Calculated properties

According to PET-OMat-S (machine-learned potential), Al₃Ga₅P₂Sb₆ in Pm has an average volume per atom of 28 Å3/atom.